## gas-phase reaction WF6 + Si(OCH3)(OSiH3)3 → W(CH3O)F5 + SiF(OSiH3)3, second reactant: a molecular model of a methoxy group; surface modeled: silica
ωB97X-D3(BJ) results
d(W–O) of the new bond in the first product: 1.81 Å
W–O Mayer bond order in the first product (new bond): 1.31
q_W (Hirshfeld, product 1): 0.94 e
Si-F distance (new bond, second product): 1.58 Å
MBO of the newly formed Si–F bond in product 2: 1.22
Hirshfeld charge of the reaction-site Si atom in the second product: 0.63 e

## interstitial Zn in borosilicate glass at 4 B : 15 Si, defect charge 0, energetically preferred site of each cell, arithmetic mean over cells
PBEsol on r²SCAN geometries results
remark: not checked against measurements; the glass is a bond-switching model
solution energy relative to bulk Zn: 1.51 eV
E_sol (ref. free Zn atom): -0.08 eV

## amorphous InGaZnO4 of low density (5.53 g/cm³), O atom (bonded to 1 In, 1 Ga and 1 Zn; 3.05 Å from the defect) at an O vacancy (charge 0; the missing O was bonded to 1 In, 2 Ga and 1 Zn; nearest metals Zn at 1.5 Å, Ga at 1.7 Å, Ga at 2.3 Å, In at 2.4 Å and Ga at 3.7 Å)
LAK on r²SCAN geometries results
remark: such values missed their lab check; a learned potential made the glass
C_Q(¹⁷O): 3.81 MHz

## a shorted capacitor of polar (Pca21) Hf0.5Zr0.5O2 (001) between W(110) electrodes, 8 cation planes thick, ordered alloy, bcc W strained to fit the film, abrupt single-domain model, polarization counted from cubic fluorite, with 1/2 H added for each outermost cation at its top interface, polarized toward the top interface
PBEsol on r²SCAN+rVV10 geometries results
remark: not checked against measurements
shift in the top-electrode electron injection barrier, referenced to the stoichiometric interface: -0.11 eV

## the gas-phase dissociative electron attachment e⁻ + MoO2FCl → MoO2Cl + F⁻
B2GP-PLYP-D3(BJ)//ωB97X-D3(BJ) results
remark: not checked against measurements
reaction threshold energy from thermochemistry at 0 K: 2.28 eV

## hexagonal tungsten carbide in P-6m2, at the r2SCAN equilibrium geometry
PBEsol results
average Fermi velocity: 5.50 ×10⁵ m/s

## gaseous ZrCl2(OH)2
PBE0-D3(BJ) results
dipole moment: 3.95 D
orbital energy of the HOMO: -8.94 eV
calculated HOMO-LUMO energy gap: 7.64 eV
zero-point energy (ZPE): 70.7 kJ mol⁻¹
S⦵(298 K): 393 J/(mol K)
harmonic vibrational frequency of the most intense IR band: 4003 1/cm

## β-Ga2O3 (C2/m) with Al on 2.5% of the Ga sites (9.5×10²⁰ cm⁻³), periodic array of neutral dopants, site beside 6 O, at the undoped r2SCAN lattice, site symmetry m, no spin-orbit coupling
HSE06 on r²SCAN geometries results
remark: this method missed its lab check; another form is close in energy, and other methods may prefer it
calculated ΔE_g on doping (host-like band edges): 0.014 eV